Relaxed structures from a DFT study of Tl on Si's site at the 90° Shockley partial in Si (Fd-3m)

They can include metastable forms and reference structures, such as a clean host or a free molecule. Learned potentials proposed many of the starting structures, and made any amorphous part.

The defect in the dipole's cell (Si575Tl, net moment 1 μB), relaxed in r2SCAN:
576
Lattice="18.8602 -18.9094 0.0129 21.0645 18.9094 -0.0214 0 0 15.3992" pbc="T T T"
Si 19.641 -16.151 0.019
Si 21.829 -15.352 0.02
Si 15.07 -12.997 0.015
Si 21.734 -12.997 0.014
Si 17.292 -12.203 0.018
Si 23.917 -12.173 0.012
Si 10.55 -9.868 0.017
Si 17.26 -9.837 0.013
Si 23.884 -9.836 0.008
Si 19.485 -9.053 0.012
Si 19.515 -6.692 0.012
Si 28.298 -5.988 0.017
Si 8.259 -5.884 0.011
Si 15.067 -5.895 0.006
Si 21.743 -5.903 0.008
Si 28.315 -3.663 0.018
Si 15.165 -3.528 0.005
Si 21.849 -3.544 0.009
Si 3.681 -2.758 0.021
Si 17.438 -2.754 0.005
Si 24.086 -2.757 -0.002
Si 17.738 -0.405 0.013
Si 1.09 0.397 0.032
Si 19.977 0.399 -0.004
Si 20.26 2.748 0.006
Si 34.008 2.709 0.015
Si 7.342 2.791 0.002
Si 13.745 2.897 0.016
Si 29.344 3.41 0.029
Si 22.511 3.542 0.006
Si 36.223 3.546 0.002
Si 15.954 3.608 0.007
Si 29.369 5.817 0.02
Si 16.016 5.943 0.008
Si 22.618 5.901 0.003
Si 31.614 6.639 0.001
Si 18.226 6.714 0.002
Si 24.864 6.675 0.006
Si 24.894 9.042 0.003
Si 11.642 9.067 -0.012
Si 18.247 9.06 0.003
Si 13.847 9.833 0.022
Si 27.128 9.828 0.013
Si 20.455 9.851 -0.002
Si 13.819 12.168 0.05
Si 20.421 12.207 -0.004
Si 27.103 12.203 0.002
Si 16.01 12.961 -0.011
Si 22.631 12.994 -0.005
Si 22.537 15.353 -0.006
Si 18.096 16.139 -0.008
Si 30.507 -3.002 0.097
Si 3.354 -0.398 0.083
Si 7.633 0.428 0.072
Si 13.348 0.615 0.263
Tl 31.031 -0.512 0.551
Si 11.135 0.618 1.256
Si 11.718 -3.424 1.807
Si 33.448 -0.549 1.798
Si 10.579 2.869 1.76
Si 16.326 -16.143 1.942
Si 18.527 -15.344 1.945
Si 18.424 -12.987 1.94
Si 25.025 -12.959 1.923
Si 13.899 -12.255 1.941
Si 20.63 -12.198 1.938
Si 13.892 -9.862 1.931
Si 20.594 -9.842 1.934
Si 27.186 -9.819 1.906
Si 16.131 -9.062 1.94
Si 29.406 -9.092 1.926
Si 9.431 -9.043 1.943
Si 22.801 -9.045 1.935
Si 29.4 -6.77 1.931
Si 16.163 -6.685 1.942
Si 22.826 -6.695 1.933
Si 9.434 -6.638 1.931
Si 18.409 -5.907 1.938
Si 25.041 -5.916 1.924
Si 11.685 -5.823 1.87
Si 25.13 -3.562 1.929
Si 4.834 -3.535 1.949
Si 18.513 -3.543 1.94
Si 33.739 -2.857 1.941
Si 20.764 -2.752 1.929
Si 14.054 -2.699 1.908
Si 21.046 -0.401 1.913
Si 27.629 -0.441 1.899
Si 23.321 0.385 1.864
Si 37.713 0.406 1.914
Si 23.623 2.735 1.918
Si 4.078 2.761 1.935
Si 16.966 2.758 1.936
Si 32.744 3.381 1.943
Si 19.193 3.549 1.932
Si 25.919 3.482 1.913
Si 6.23 3.608 1.906
Si 12.713 3.733 1.921
Si 32.724 5.798 1.927
Si 19.297 5.904 1.927
Si 25.991 5.861 1.919
Si 12.735 6.04 1.929
Si 14.95 6.742 1.932
Si 21.522 6.698 1.926
Si 8.344 6.768 1.863
Si 28.268 9.026 1.935
Si 14.953 9.07 1.941
Si 21.555 9.058 1.925
Si 23.781 9.845 1.924
Si 17.151 9.855 1.925
Si 17.112 12.199 1.922
Si 23.756 12.21 1.923
Si 19.307 12.992 1.921
Si 25.979 13.008 1.926
Si 19.208 15.343 1.915
Si 21.396 16.144 1.916
Si 21.086 18.503 1.924
Si 31.595 -5.992 2.017
Si 27.35 -2.802 1.954
Si 7.058 -2.706 1.957
Si 14.528 -0.371 2.009
Si 4.485 0.414 2.002
Si 16.745 0.403 1.96
Si 30.39 2.67 2.047
Si 28.253 6.625 1.955
Si 31.551 -3.658 2.059
Si 6.796 -0.339 2.108
Si 29.738 0.423 2.544
Si 11.234 -0.341 3.462
Si 9.47 3.683 3.696
Si 26.088 -9.07 3.838
Si 12.776 -9.03 3.848
Si 26.089 -6.742 3.849
Si 12.79 -6.631 3.825
Si 24.062 -2.766 3.849
Si 10.658 -2.648 3.754
Si 24.283 -0.412 3.83
Si 36.63 -0.408 3.821
Si 1.107 0.405 3.847
Si 26.504 0.356 3.786
Si 34.355 0.371 3.753
Si 34.009 2.723 3.846
Si 13.686 2.785 3.826
Si 22.522 3.539 3.841
Si 36.228 3.545 3.842
Si 22.628 5.903 3.844
Si 9.451 6.008 3.764
Si 18.208 6.692 3.85
Si 24.876 6.681 3.84
Si 18.236 9.043 3.846
Si 24.911 9.057 3.843
Si 20.445 9.84 3.849
Si 20.413 12.196 3.846
Si 27.146 12.251 3.845
Si 22.62 12.985 3.845
Si 22.519 15.342 3.841
Si 18.107 16.145 3.841
Si 19.65 -16.145 3.87
Si 21.836 -15.342 3.871
Si 15.072 -13.002 3.862
Si 21.735 -12.991 3.863
Si 17.294 -12.208 3.863
Si 23.927 -12.194 3.858
Si 10.547 -9.869 3.864
Si 23.888 -9.851 3.855
Si 17.262 -9.845 3.86
Si 19.486 -9.059 3.859
Si 19.515 -6.7 3.858
Si 28.305 -6.04 3.852
Si 15.051 -5.869 3.864
Si 21.738 -5.907 3.856
Si 8.322 -5.805 3.864
Si 28.32 -3.731 3.867
Si 21.837 -3.553 3.852
Si 34.811 -3.613 3.877
Si 15.124 -3.491 3.869
Si 8.31 -3.39 3.855
Si 3.655 -2.766 3.864
Si 17.416 -2.742 3.866
Si 3.339 -0.405 3.869
Si 17.719 -0.392 3.92
Si 13.431 0.427 3.901
Si 19.989 0.397 3.869
Si 20.27 2.749 3.853
Si 26.985 2.69 3.876
Si 7.297 2.892 3.857
Si 15.902 3.556 3.856
Si 29.353 5.839 3.921
Si 15.993 5.908 3.856
Si 31.61 6.636 3.858
Si 11.643 6.773 3.851
Si 11.638 9.092 3.857
Si 13.855 9.818 3.873
Si 27.15 9.858 3.852
Si 13.84 12.141 3.901
Si 16.02 12.956 3.863
Si 30.45 -2.851 4.012
Si 29.316 3.441 3.985
Si 7.708 0.603 4.123
Si 29.869 -0.625 4.645
Si 9.91 0.608 5.125
Si 27.646 -0.626 5.563
Si 10.447 2.852 5.628
Si 11.708 -3.433 5.74
Si 33.433 -0.43 5.73
Si 37.741 0.403 5.734
Si 8.358 6.748 5.714
Si 16.312 -16.151 5.794
Si 18.517 -15.353 5.796
Si 18.417 -12.995 5.792
Si 25.024 -12.944 5.796
Si 13.943 -12.203 5.786
Si 20.624 -12.207 5.79
Si 20.585 -9.852 5.787
Si 13.914 -9.828 5.772
Si 27.194 -9.828 5.758
Si 22.792 -9.062 5.78
Si 29.399 -9.065 5.791
Si 9.428 -9.047 5.79
Si 16.149 -9.046 5.783
Si 16.176 -6.679 5.779
Si 22.808 -6.718 5.782
Si 29.396 -6.743 5.798
Si 9.432 -6.646 5.787
Si 25.018 -5.951 5.775
Si 31.6 -5.997 5.832
Si 18.42 -5.905 5.782
Si 11.679 -5.831 5.764
Si 4.818 -3.551 5.78
Si 25.07 -3.618 5.78
Si 18.524 -3.546 5.78
Si 27.277 -2.911 5.773
Si 20.772 -2.751 5.779
Si 33.706 -2.794 5.783
Si 7.027 -2.709 5.771
Si 14.015 -2.693 5.818
Si 21.049 -0.401 5.789
Si 4.324 0.408 5.821
Si 16.587 0.409 5.845
Si 23.283 0.404 5.77
Si 4.083 2.773 5.783
Si 16.954 2.751 5.782
Si 23.592 2.753 5.779
Si 19.188 3.541 5.774
Si 25.867 3.524 5.775
Si 32.865 3.516 5.794
Si 6.239 3.63 5.801
Si 12.66 3.585 5.754
Si 12.705 5.93 5.761
Si 19.295 5.901 5.774
Si 25.97 5.892 5.777
Si 32.786 5.887 5.779
Si 14.917 6.696 5.781
Si 21.523 6.688 5.77
Si 28.222 6.674 5.812
Si 14.938 9.036 5.793
Si 21.555 9.049 5.77
Si 28.254 9.057 5.788
Si 17.145 9.818 5.775
Si 23.781 9.832 5.77
Si 17.123 12.159 5.772
Si 23.751 12.197 5.767
Si 19.308 12.986 5.772
Si 25.971 12.994 5.768
Si 19.217 15.342 5.766
Si 21.406 16.145 5.769
Si 21.132 18.511 5.758
Si 31.575 -3.671 5.878
Si 6.531 -0.374 5.882
Si 14.264 -0.332 5.947
Si 30.639 2.687 5.886
Si 31.254 0.384 6.202
Si 9.815 -0.372 7.31
Si 26.721 0.335 7.546
Si 10.407 -2.68 7.597
Si 24.415 -0.41 7.643
Si 34.525 0.368 7.621
Si 9.466 3.676 7.587
Si 9.442 5.998 7.64
Si 19.651 -16.148 7.721
Si 21.836 -15.346 7.721
Si 15.073 -12.995 7.716
Si 21.742 -12.989 7.714
Si 17.294 -12.201 7.718
Si 23.926 -12.161 7.712
Si 10.547 -9.863 7.717
Si 17.26 -9.836 7.713
Si 23.898 -9.82 7.708
Si 12.783 -9.05 7.698
Si 19.485 -9.052 7.712
Si 26.106 -9.039 7.684
Si 12.812 -6.665 7.676
Si 19.513 -6.692 7.712
Si 26.124 -6.7 7.698
Si 8.258 -5.882 7.71
Si 15.066 -5.894 7.706
Si 21.74 -5.903 7.708
Si 28.338 -5.934 7.719
Si 28.382 -3.589 7.727
Si 34.81 -3.631 7.684
Si 8.184 -3.509 7.699
Si 15.164 -3.528 7.705
Si 21.839 -3.544 7.709
Si 3.681 -2.759 7.721
Si 17.436 -2.754 7.705
Si 24.071 -2.756 7.7
Si 17.734 -0.404 7.714
Si 36.738 -0.41 7.671
Si 1.111 0.401 7.737
Si 19.971 0.401 7.697
Si 27.014 2.693 7.663
Si 34.021 2.705 7.719
Si 7.341 2.79 7.702
Si 20.255 2.75 7.706
Si 13.745 2.895 7.715
Si 29.326 3.435 7.736
Si 22.504 3.544 7.705
Si 15.955 3.605 7.705
Si 36.231 3.55 7.708
Si 29.358 5.833 7.717
Si 16.018 5.939 7.705
Si 22.615 5.903 7.702
Si 31.607 6.646 7.701
Si 11.647 6.74 7.68
Si 18.228 6.711 7.702
Si 24.86 6.677 7.704
Si 24.891 9.045 7.701
Si 11.644 9.062 7.686
Si 18.249 9.057 7.703
Si 13.849 9.826 7.717
Si 20.458 9.848 7.697
Si 27.124 9.837 7.712
Si 13.827 12.159 7.745
Si 20.424 12.203 7.696
Si 27.1 12.21 7.7
Si 16.022 12.943 7.687
Si 22.633 12.992 7.695
Si 22.538 15.35 7.694
Si 18.108 16.134 7.69
Si 30.597 -2.85 7.84
Si 3.367 -0.398 7.784
Si 7.631 0.428 7.772
Si 13.349 0.614 7.963
Si 31.151 -0.61 8.365
Si 11.136 0.617 8.955
Si 33.351 -0.606 9.381
Si 11.718 -3.422 9.507
Si 10.58 2.868 9.459
Si 16.334 -16.145 9.642
Si 18.533 -15.343 9.645
Si 18.426 -12.986 9.639
Si 25.025 -12.96 9.623
Si 13.896 -12.254 9.638
Si 20.632 -12.197 9.637
Si 13.891 -9.861 9.63
Si 20.596 -9.841 9.633
Si 27.186 -9.822 9.605
Si 16.13 -9.061 9.639
Si 29.404 -9.099 9.622
Si 9.43 -9.038 9.642
Si 22.803 -9.043 9.633
Si 29.399 -6.78 9.627
Si 16.162 -6.685 9.641
Si 22.828 -6.693 9.631
Si 9.434 -6.634 9.63
Si 18.408 -5.906 9.638
Si 25.043 -5.912 9.622
Si 11.685 -5.821 9.57
Si 25.128 -3.561 9.623
Si 18.51 -3.543 9.641
Si 33.75 -2.899 9.628
Si 20.759 -2.751 9.631
Si 27.343 -2.79 9.647
Si 14.055 -2.698 9.609
Si 21.035 -0.399 9.618
Si 27.577 -0.432 9.565
Si 23.303 0.392 9.572
Si 37.738 0.406 9.61
Si 23.614 2.741 9.617
Si 4.08 2.76 9.636
Si 16.966 2.758 9.637
Si 32.732 3.383 9.63
Si 19.192 3.549 9.635
Si 25.908 3.491 9.613
Si 6.23 3.607 9.606
Si 12.713 3.731 9.62
Si 32.72 5.8 9.621
Si 19.297 5.904 9.629
Si 25.986 5.868 9.619
Si 12.736 6.038 9.628
Si 28.244 6.644 9.649
Si 14.952 6.736 9.629
Si 21.522 6.697 9.628
Si 8.343 6.766 9.561
Si 28.263 9.039 9.632
Si 14.957 9.062 9.635
Si 21.555 9.057 9.627
Si 17.154 9.85 9.626
Si 23.781 9.844 9.626
Si 17.118 12.193 9.625
Si 23.756 12.209 9.625
Si 19.311 12.987 9.621
Si 25.979 13.009 9.628
Si 19.212 15.337 9.616
Si 21.398 16.141 9.616
Si 21.102 18.502 9.622
Si 31.593 -6.018 9.707
Si 4.833 -3.535 9.651
Si 7.057 -2.707 9.658
Si 14.529 -0.37 9.711
Si 4.488 0.414 9.706
Si 16.747 0.404 9.664
Si 30.375 2.647 9.716
Si 31.576 -3.695 9.766
Si 6.798 -0.34 9.81
Si 29.769 0.34 9.963
Si 11.234 -0.34 11.163
Si 34.312 0.346 11.368
Si 9.47 3.682 11.395
Si 26.086 -9.073 11.536
Si 12.776 -9.028 11.546
Si 26.086 -6.746 11.546
Si 12.791 -6.629 11.525
Si 28.301 -6.045 11.545
Si 28.321 -3.738 11.55
Si 21.839 -3.55 11.55
Si 24.064 -2.76 11.543
Si 10.658 -2.647 11.455
Si 24.293 -0.405 11.526
Si 36.604 -0.414 11.474
Si 26.515 0.364 11.48
Si 33.998 2.707 11.524
Si 13.686 2.786 11.528
Si 22.523 3.54 11.546
Si 36.218 3.536 11.533
Si 22.629 5.904 11.548
Si 9.451 6.006 11.462
Si 24.876 6.681 11.544
Si 11.643 6.771 11.549
Si 24.911 9.058 11.546
Si 20.412 12.195 11.549
Si 27.146 12.251 11.548
Si 22.62 12.984 11.547
Si 22.518 15.341 11.543
Si 18.106 16.143 11.538
Si 19.651 -16.146 11.571
Si 21.836 -15.343 11.571
Si 15.068 -13.008 11.557
Si 21.734 -12.993 11.563
Si 17.29 -12.211 11.561
Si 23.926 -12.196 11.557
Si 10.548 -9.868 11.562
Si 23.887 -9.853 11.554
Si 17.261 -9.847 11.559
Si 19.485 -9.06 11.557
Si 19.516 -6.7 11.556
Si 15.052 -5.867 11.564
Si 21.739 -5.906 11.554
Si 8.322 -5.804 11.565
Si 34.81 -3.609 11.584
Si 15.125 -3.49 11.571
Si 8.31 -3.389 11.555
Si 3.654 -2.767 11.567
Si 17.418 -2.741 11.568
Si 3.338 -0.406 11.574
Si 17.721 -0.391 11.625
Si 1.107 0.404 11.551
Si 13.43 0.428 11.602
Si 19.993 0.398 11.578
Si 20.272 2.75 11.556
Si 26.982 2.698 11.571
Si 7.297 2.891 11.557
Si 29.309 3.459 11.644
Si 15.902 3.557 11.557
Si 29.349 5.845 11.598
Si 15.993 5.91 11.558
Si 31.609 6.639 11.553
Si 18.208 6.693 11.553
Si 18.236 9.044 11.551
Si 11.638 9.09 11.553
Si 13.859 9.805 11.566
Si 20.445 9.839 11.551
Si 27.15 9.859 11.555
Si 13.845 12.123 11.59
Si 16.019 12.957 11.559
Si 30.46 -2.882 11.69
Si 7.708 0.602 11.825
Si 29.896 -0.626 12.134
Si 9.91 0.609 12.826
Si 27.714 -0.626 13.217
Si 10.448 2.853 13.328
Si 11.708 -3.434 13.44
Si 33.442 -0.413 13.378
Si 37.701 0.396 13.411
Si 8.356 6.744 13.412
Si 21.107 18.509 13.45
Si 16.302 -16.155 13.486
Si 18.509 -15.357 13.492
Si 18.412 -12.998 13.49
Si 25.022 -12.947 13.495
Si 13.947 -12.199 13.482
Si 20.62 -12.21 13.489
Si 20.582 -9.854 13.485
Si 13.917 -9.825 13.47
Si 27.19 -9.833 13.456
Si 22.79 -9.064 13.478
Si 29.396 -9.07 13.488
Si 9.43 -9.049 13.49
Si 16.151 -9.044 13.482
Si 16.179 -6.678 13.478
Si 22.808 -6.717 13.479
Si 29.39 -6.749 13.493
Si 9.433 -6.648 13.486
Si 25.018 -5.95 13.471
Si 31.603 -6.024 13.515
Si 18.423 -5.904 13.481
Si 11.679 -5.831 13.464
Si 4.819 -3.553 13.481
Si 25.076 -3.613 13.469
Si 18.529 -3.545 13.48
Si 27.285 -2.908 13.455
Si 20.779 -2.75 13.48
Si 33.678 -2.785 13.477
Si 7.028 -2.71 13.472
Si 14.015 -2.693 13.519
Si 21.068 -0.401 13.494
Si 4.323 0.407 13.523
Si 16.587 0.41 13.547
Si 23.311 0.4 13.479
Si 30.632 2.735 13.521
Si 4.081 2.771 13.484
Si 16.954 2.752 13.484
Si 23.602 2.751 13.481
Si 19.189 3.542 13.477
Si 25.877 3.523 13.48
Si 32.868 3.523 13.478
Si 6.238 3.628 13.5
Si 12.66 3.587 13.454
Si 12.704 5.932 13.461
Si 19.295 5.901 13.476
Si 25.974 5.889 13.479
Si 32.792 5.892 13.473
Si 14.916 6.7 13.483
Si 21.524 6.689 13.473
Si 28.231 6.661 13.509
Si 14.936 9.04 13.496
Si 21.555 9.049 13.473
Si 28.259 9.047 13.488
Si 17.142 9.824 13.477
Si 23.781 9.832 13.472
Si 17.115 12.167 13.476
Si 23.751 12.198 13.469
Si 19.303 12.99 13.472
Si 25.972 12.993 13.471
Si 19.21 15.347 13.469
Si 21.401 16.146 13.47
Si 31.562 -3.709 13.56
Si 6.53 -0.375 13.584
Si 14.264 -0.332 13.647
Si 31.277 0.465 13.6
Si 9.816 -0.372 15.01
Si 26.804 0.323 15.242
Si 10.408 -2.681 15.297
Si 24.469 -0.417 15.345
Si 34.491 0.372 15.323
Si 9.466 3.677 15.287
Si 9.442 6 15.34
Si 12.785 -9.052 15.398
Si 26.088 -9.065 15.383
Si 12.812 -6.666 15.375
Si 26.094 -6.735 15.396
Si 34.787 -3.608 15.386
Si 8.185 -3.511 15.399
Si 36.713 -0.408 15.366
Si 27.032 2.684 15.364
Si 11.646 6.744 15.381
